Computed values

zirconium tantalum carbide (ZrTaC2) (R-3m)
functional: phonons alone in r2SCAN, at 300 K
r2SCAN electron mean free path at 300 K: 6.3 nm

magnesium nickel phosphide (MgNiP) (Pnma)
functional: phonons alone in r2SCAN, at 300 K
r2SCAN electron mean free path at 300 K: 5.7 nm

Sr-Zn compound SrZn5 (Pnma)
functional: phonons alone in r2SCAN, at 300 K
r2SCAN electron mean free path at 300 K: 6.1 nm

hcp Mg (P6_3/mmc)
functional: phonons alone in r2SCAN, at 300 K
r2SCAN electron mean free path at 300 K: 26.5 nm

tantalum vanadium carbide (Ta2V2C3) (C2/m)
functional: phonons alone in r2SCAN, at 300 K
r2SCAN electron mean free path at 300 K: 5.1 nm

Zr5O2N5 (C2/m)
functional: phonons alone in r2SCAN, at 300 K
r2SCAN electron mean free path at 300 K: 7.2 nm

RhPdSn (Pnma)
functional: phonons alone in r2SCAN, at 300 K
r2SCAN electron mean free path at 300 K: 5.9 nm

yttrium bismuth selenide (Y3BiSe2) (P-3m1)
functional: phonons alone in r2SCAN, at 300 K
r2SCAN electron mean free path at 300 K: 4.2 nm

Pd-Pt-Cu compound Pd5Pt5Cu2 (C2/m)
functional: phonons alone in r2SCAN, at 300 K
r2SCAN electron mean free path at 300 K: 7.5 nm

Tb-Zr-Pt compound TbZrPt6 (P4/mmm)
functional: phonons alone in r2SCAN, at 300 K
r2SCAN electron mean free path at 300 K: 26.7 nm

Ho3Cu4Ge4 (Immm)
functional: phonons alone in r2SCAN, at 300 K
r2SCAN electron mean free path at 300 K: 15.5 nm

Zr3AlO (Cmcm)
functional: phonons alone in r2SCAN, at 300 K
r2SCAN electron mean free path at 300 K: 4.5 nm

Pd2InSe3 (P-3m1)
functional: phonons alone in r2SCAN, at 300 K
r2SCAN electron mean free path at 300 K: 5.3 nm

vanadium carbide (V5C2) (C2/c)
functional: phonons alone in r2SCAN, at 300 K
r2SCAN electron mean free path at 300 K: 3.7 nm

Hf3InC2 MAX phase
functional: phonons alone in r2SCAN, at 300 K
r2SCAN electron mean free path at 300 K: 13.1 nm

ScZnGe (P63/mmc)
functional: phonons alone in r2SCAN, at 300 K
r2SCAN electron mean free path at 300 K: 13.2 nm

Tm3Os (Pnma)
functional: phonons alone in r2SCAN, at 300 K
r2SCAN electron mean free path at 300 K: 3.5 nm

Er-Cu-Ga compound Er3Cu2Ga3 (Cmcm)
functional: phonons alone in r2SCAN, at 300 K
r2SCAN electron mean free path at 300 K: 4.6 nm

HfZrCN (R3m)
functional: phonons alone in r2SCAN, at 300 K
r2SCAN electron mean free path at 300 K: 9.2 nm

Hf6ON2 (P-31m)
functional: phonons alone in r2SCAN, at 300 K
r2SCAN electron mean free path at 300 K: 2.0 nm

thorium zirconium antimonide (ThZrSb) (I4/mmm)
functional: phonons alone in r2SCAN, at 300 K
r2SCAN electron mean free path at 300 K: 5.6 nm

platinum boride (Pt6B) (C2/c)
functional: phonons alone in r2SCAN, at 300 K
r2SCAN electron mean free path at 300 K: 6.2 nm

Sm-Ir-Tl compound Sm4IrTl (F-43m)
functional: phonons alone in r2SCAN, at 300 K
r2SCAN electron mean free path at 300 K: 2.0 nm

Ti2PtN (Cmcm)
functional: phonons alone in r2SCAN, at 300 K
r2SCAN electron mean free path at 300 K: 5.3 nm